Computed values

Calculations on one Hf atom on free-standing monolayer 1H-MoSe2 with one Mo vacancy with HSE06+rVV10 on r2SCAN+rVV10 geometries (remark: not checked against measurements; a trap on the path costs more to leave; leaving the opening costs more; this method shows no barrier at that structure) yield a barrier to pass through the sheet from where it lands of -0.07 eV. With r2SCAN-D4//ωB97X-D3(BJ), we obtain for gaseous AlMe2(NSi2H6) (name: (disilylamido)dimethylaluminium) (remark: this method's mean absolute error is over its lab check's limit) a vertical ionization energy of 9.05 eV. With rev-vdW-DF2, we obtain for the sublimation 1/2 Ga2(NHtBu)2H4(s) → GaC4H12N(g) (molecular crystal, space group Pccn, 4 formula units per primitive cell) (remark: this method missed its lab check on differences between like compounds; this functional's sublimation energies depend on the pseudopotentials) a static sublimation energy (no vibrations) of 138.1 kJ/mol and a sublimation enthalpy at 298 K (estimated as the static energy minus 2RT) of 133.2 kJ/mol. Calculations on the reaction Ti(NH2)CpCl3* → Ti(NH2)CpCl2* + Cl* on N/Ti-terminated TiN(100) with harmonic transition-state theory on rev-vdW-DF2 (remark: this method missed its lab check on barriers) yield a log10 of the forward rate constant in s⁻¹ (200 °C) of 5.3, a log10 of the forward rate constant in s⁻¹ (300 °C) of 6.7, a log10 of the forward rate constant in s⁻¹ (400 °C) of 7.7 and a log10 of the backward rate constant in s⁻¹ (300 °C, per site at unit coverages) of 5.9. With r2SCAN, we obtain for an O atom (bonded to 1 In, 1 Ga and 1 Zn at 1.84 to 2.08 Å) (the lower in coupling of 2 such) in reduced-density amorphous InGaZnO4 (ρ = 5.24 g cm⁻³) (defect-free, quenched sample 5) (remark: such values missed their lab check; a learned potential made the glass; the sign means little, as η is near 1) a quadrupole coupling C_Q of ¹⁷O of -4.70 MHz and a field-gradient asymmetry η of 0.99. With PBEsol + Boltzmann transport with a constant relaxation time, we obtain for La1 Os2 Si2 (I4/mmm) (r2SCAN structure) (remark: the same calculation in r2SCAN missed its lab check on Hall coefficients for a constant mean free path; so anisotropic that a polycrystal's value can lie far from the mean) an ordinary weak-field Hall coefficient at 295 K (negative if electron-like) (field along a) of 3.79 ×10⁻¹⁰ m³/C, an ordinary weak-field Hall coefficient at 295 K (negative if electron-like) (field along c) of 5.09 ×10⁻¹⁰ m³/C and an ordinary weak-field Hall coefficient at 295 K (negative if electron-like) (averaged over directions) of 4.22 ×10⁻¹⁰ m³/C. Calculations on wurtzite Al0.75Sc0.25N with O on 6.25% of the anion sites and compensating vacancies on 2.08% of the cation sites ((0001) film at -2% biaxial strain, one quasi-random Al35Sc12N45O3 cell, single domain) with PBEsol (remark: the same calculation in r2SCAN+rVV10 missed its lab check) yield a piezoelectric constant d33,f of a clamped film (along its normal) of 5.92 pm/V. Calculations on the reaction C2H5* → H* + C2H4(g) (β-hydride elimination; the group's β H atom goes to a surface Ge atom that is two bonds from its site) at the two atoms of one dimer (Ge-C2H5 and Ge-H) on otherwise clean Ge(001)-(2×1) surface (2.56 nm² cell) with transition-state theory on HSE06-D3(BJ)//r2SCAN+rVV10 (remark: not checked against measurements; the products lie above the transition state) yield a log10 of the rate constant of crossing the barrier in s⁻¹ (300 °C) of -3.3, a log10 of the rate constant of crossing the barrier in s⁻¹ (400 °C) of -0.8 and a log10 of the rate constant of crossing the barrier in s⁻¹ (500 °C) of 1.0. With HSE06 on r2SCAN geometries, we obtain for an H atom (neighbours In at 1.86 Å (which has 6 O), In at 2.11 Å (3 O); nearest O at 2.47 and 2.62 Å) at an O vacancy holding one H (charge -1; as H on metal; the missing O was bonded to 2 In and 1 Ga; nearest metals In at 1.4 Å, In at 1.9 Å, Ga at 2.2 Å, In at 3.4 Å and In at 3.4 Å) in a-In-Ga-O (cation ratio In:Ga = 2:1) (remark: such values missed their lab check, which had only other elements; a learned potential made the glass; metals trap two of the electrons, and in HSE06 such forms are almost never as stable as charge +1) a quadrupole coupling C_Q of ²H of 0.042 MHz and a field-gradient asymmetry η of 0.20. Calculations on H2O_ads + O_ads → 2 OH_ads on the (111) surface of iridium with r2SCAN+rVV10//rev-vdW-DF2 (remark: not checked against measurements) yield a reaction energy (each species adsorbed separately) of 0.47 eV. With r2SCAN+rVV10, we obtain for isolated Cu(ads) at step B (triangular microfacet) of Au(111) (remark: this method missed its lab check on metal adatoms) an adsorption energy at the step's foot, from the free atom (negative if bound) of -3.711 eV. Calculations on a metal-ferroelectric-metal stack of (001)-oriented P4mm PbTiO3 and Pd(001) electrodes at zero bias (16 cation planes thick, ending in TiO2 below and PbO above, fcc Pd strained to fit the film, abrupt single-domain model, polarized away from the top interface) with r2SCAN+rVV10 (remark: the same calculation in HSE06 missed its lab check; carriers spilled into the film in r2SCAN+rVV10, so barriers and fields reflect a pinned band edge, not the interface) yield an electron barrier (interface that the polarization points away from) of 1.42 eV, an electron barrier (interface that the polarization points toward) of 0.00 eV, a hole barrier (interface that the polarization points away from) of 0.52 eV and a hole barrier (interface that the polarization points toward) of 1.94 eV. Calculations on Cu(H2O)4+ + C5H5N = Cu(C5H5N)(H2O)2+ + 2 H2O (in water) (ligand, in any protonation state: pyridine) with ωB97M-V/SMD//B3LYP-D4 with 12 explicit outer waters plus a DLPNO-CCSD(T) correction found without them (remark: the same calculation in ωB97M-V/SMD missed its lab check; the method's mean absolute error on like measurements is 2.3 log units) yield a log10 of the binding constant at 25 °C of 7.4. Calculations on gaseous C12H28GeN2S3 (SMILES CN(C)CC(C)(C)[S][Ge]1([S-])[S]C(C)(C)C[N+]1(C)C) (from the crystal with space group P21/c, 4 formula units per primitive cell) with rev-vdW-DF2 yield a dipole moment of 3.11 D, a mean Ge-S bond length of 2.219 Å and a mean Ge-N bond length of 2.306 Å. With r2SCAN, we obtain for ruthenium at the aluminum position in Al1 N1 (in its lowest form at each charge) (remark: not checked against measurements) a lowest principal value of the elastic dipole (positive if it expands the crystal) (charge +1, Fermi level at the valence band top) of 3.2 eV, a middle principal value of the elastic dipole (positive if it expands the crystal) (charge +1, Fermi level at the valence band top) of 3.2 eV and a highest principal value of the elastic dipole (positive if it expands the crystal) (charge +1, Fermi level at the valence band top) of 8.0 eV. Calculations on a (101) twin boundary containing interstitial N atoms in TiSi2 (Strukturbericht C54) (1.24 solute atoms per nm², with a the shortest axis and c the longest) with PBEsol (remark: not checked against measurements) yield a segregation energy from the same sort of site in bulk TiSi2 (negative if bound) (most stable site) of -0.54 eV.